Cd1 S4 Sn3 in Pm-3m / DFT (r2SCAN) / lattice constant a: 5.722 Å / density: 5.291 g/cm³ / mean distance to the nearest neighbour: 2.861 Å / mean distance from Sn to its 6 nearest neighbours: 2.861 Å
Pd9 Ti2 Y1 in P4/mmm, substitutional platinum impurity at the palladium site (PtPd) (site 4 of 4), 1-in-18 replacement / DFT (r2SCAN) / lattice constant a: 3.964 Å / lattice constant c: 11.87 Å / mean distance from the doped site to its 12 nearest neighbours: 2.815 Å / change in volume per atom: 0.123 %
Rh2 Sr1 in P6_3/mmc / DFT (r2SCAN) / lattice constant a: 5.424 Å / lattice constant c: 8.922 Å / density: 8.573 g/cm³ / mean distance to the nearest neighbour: 2.857 Å / shortest distance between two atoms: 2.695 Å [lab value: Rh2 Sr1 (Cu2Mg type (C15), Fd-3m): density 8.605 g/cm³]
Ag1 Fr2 I6 Tl1 in Fm-3m, substitutional cadmium impurity at the thallium site (CdTl), 1-in-4 replacement / DFT (r2SCAN) / lattice constant a: 11.99 Å / mean distance from the doped site to its 6 nearest neighbours: 3.015 Å / change in volume per atom: -1.105 %
InGa2Sb3 in C2, Hg substituting for In, 1 in 6 / DFT-PBEsol / lattice constant a: 7.852 Å / lattice constant b: 9.392 Å / lattice constant c: 7.829 Å / mean distance from the doped site to its 10 nearest neighbours: 3.260 Å / change in volume per atom: -0.266 %
Cr1 Se4 Sn1 Zn1 in Imma, substitutional gold impurity at the tin site (AuSn), 1-in-4 replacement / DFT (r2SCAN) / lattice constant a: 7.599 Å / lattice constant b: 7.612 Å / lattice constant c: 11.10 Å / mean distance from the doped site to its 6 nearest neighbours: 2.703 Å / change in volume per atom: -1.635 %
Hf2 Nb2 S7 Te1 in Cm, substitutional nitrogen impurity at the sulfur site (NS) (site 2 of 7), 1-in-14 replacement / r²SCAN+D3(BJ) / lattice constant a: 25.08 Å / lattice constant b: 3.508 Å / lattice constant c: 6.094 Å / mean distance from the doped site to its 3 nearest neighbours: 2.039 Å / change in volume per atom: -0.608 %
Hf2Zr2C3 in P-1 / DFT (r2SCAN) / lattice constant a: 3.314 Å / lattice constant b: 5.702 Å / lattice constant c: 5.733 Å
Cs3 Na1 S2 in P-4m2 / hybrid DFT (HSE06) / lattice constant a: 5.579 Å / lattice constant c: 7.863 Å / density: 3.296 g/cm³ / mean distance to the nearest neighbour: 3.387 Å / mean distance from Na to its 4 nearest neighbours: 3.333 Å
Sc2Pd4ZnIn in R-3m / DFT (r2SCAN) / lattice constant a: 4.541 Å / lattice constant c: 22.32 Å
S4 Se2 Zr3 in P-3m1 / r²SCAN+D3(BJ) / lattice constant a: 3.709 Å / lattice constant c: 17.87 Å
Ge1 O6 Pb1 Te1 in P312, substitutional vanadium impurity at the tellurium site, 1-in-6 replacement / DFT (r2SCAN) / lattice constant a: 5.092 Å / lattice constant c: 5.375 Å / mean distance from the doped site to its 6 nearest neighbours: 1.880 Å / change in volume per atom: -2.294 %
Sc4GeAsTe2 in P2/m / DFT (r2SCAN) / lattice constant a: 6.931 Å / lattice constant b: 3.998 Å / lattice constant c: 7.066 Å
Au6CuAl2 in Fmmm, Pb substituting for Al, 1 in 6 / DFT (r2SCAN) / lattice constant a: 4.250 Å / lattice constant b: 11.25 Å / lattice constant c: 12.64 Å / mean distance from the doped site to its 12 nearest neighbours: 2.952 Å / change in volume per atom: 3.823 %
Ba3Al2Sn3 in P21/m / DFT (r2SCAN) / lattice constant a: 4.868 Å / lattice constant b: 16.43 Å / lattice constant c: 7.053 Å
Al5 Ga2 Sb7 in I-4m2 / DFT (r2SCAN) / lattice constant a: 4.367 Å / lattice constant c: 43.12 Å
Fe8 Ga1 in I4/mmm / DFT (r2SCAN) / lattice constant a: 8.535 Å / lattice constant c: 2.954 Å
Mg4ZnSe5 in I-4m2 / hybrid DFT (HSE06) / lattice constant a: 4.162 Å / lattice constant c: 29.57 Å / density: 3.615 g/cm³ / mean distance to the nearest neighbour: 2.546 Å / shortest distance between two atoms: 2.494 Å
Te1 Ti3 in P1, substitutional selenium impurity at the tellurium site (SeTe), 1-in-8 replacement / DFT (r2SCAN) / lattice constant a: 5.303 Å / lattice constant b: 7.855 Å / lattice constant c: 7.857 Å / mean distance from the doped site to its 9 nearest neighbours: 2.664 Å / change in volume per atom: -1.477 %
Ir5 P2 Sc2 in P4/mmm / DFT (r2SCAN) / lattice constant a: 4.006 Å / lattice constant c: 8.431 Å
AuAg4In7 in Amm2 / DFT (r2SCAN) / lattice constant a: 5.712 Å / lattice constant b: 9.970 Å / lattice constant c: 9.305 Å
MgSeO3 (magnesium selenite) in Pnma, substitutional phosphorus impurity at the oxygen site (PO) (site 2 of 2), 1-in-24 replacement / DFT (r2SCAN) / lattice constant a: 6.039 Å / lattice constant b: 7.714 Å / lattice constant c: 5.072 Å / mean distance from the doped site to its nearest neighbour: 2.183 Å / change in volume per atom: 4.471 %
As2 B5 P2 Sb1 in R3m / DFT (r2SCAN) / lattice constant a: 3.385 Å / lattice constant c: 41.51 Å
two-layer pseudowollastonite (calcium metasilicate), substitutional selenium impurity at the silicon site (SeSi) (site 1 of 2), 1-in-6 replacement / hybrid DFT (HSE06) / lattice constant a: 11.81 Å / lattice constant b: 6.691 Å / lattice constant c: 10.89 Å / mean distance from the doped site to its 4 nearest neighbours: 1.802 Å / change in volume per atom: 0.726 %
Au1 Ca3 Ga6 Mg3 Pd5 in P31m, dopants far apart / DFT (r2SCAN) / lattice constant a: 7.597 Å / lattice constant c: 13.84 Å / shortest distance between the two Au atoms: 6.918 Å
Al8 Mo3 in C2/m, substitutional titanium impurity at the molybdenum site (TiMo) (12-fold site), 1-in-9 replacement / DFT (r2SCAN) / lattice constant a: 9.205 Å / lattice constant b: 3.654 Å / lattice constant c: 9.987 Å / mean distance from the doped site to its 12 nearest neighbours: 2.769 Å / change in volume per atom: 0.400 %
L10 AuCu in P4/mmm, Pt substituting for Cu, 1 in 16 / DFT (r2SCAN) (remark: doubtful: the k-mesh, or the interpolation on it, may be too coarse) / lattice constant a: 2.846 Å / lattice constant c: 3.625 Å
Ir1 Pt1 in P4/nmm, substitutional copper impurity at the iridium site (CuIr), 1-in-16 replacement / DFT (r2SCAN) / lattice constant a: 2.737 Å / lattice constant c: 7.841 Å / mean distance from the doped site to its 12 nearest neighbours: 2.703 Å / change in volume per atom: -0.510 %
C1 Hf1 N1 Zr1 in I-4m2, substitutional boron impurity at the carbon site (BC), 1-in-8 replacement / DFT (r2SCAN) / lattice constant a: 4.629 Å / lattice constant c: 9.242 Å / mean distance from the doped site to its 6 nearest neighbours: 2.327 Å / change in volume per atom: 0.673 %
Co1 Fe6 Ni5 in P4/mmm, substitutional iridium impurity at the cobalt site (IrCo), 1-in-4 replacement / DFT-PBEsol / lattice constant a: 3.509 Å / lattice constant c: 10.57 Å / mean distance from the doped site to its 12 nearest neighbours: 2.519 Å / change in volume per atom: 0.759 %
Ca1 Ge2 Rh2 in I4/mmm / DFT (r2SCAN) / lattice constant a: 4.143 Å / lattice constant c: 10.40 Å
CdI2-type hafnium ditelluride, substitutional platinum impurity at the hafnium site (PtHf), 1-in-9 replacement / r²SCAN+rVV10 / lattice constant a: 3.962 Å / lattice constant c: 6.777 Å / mean distance from the doped site to its 6 nearest neighbours: 2.745 Å / change in volume per atom: -0.377 %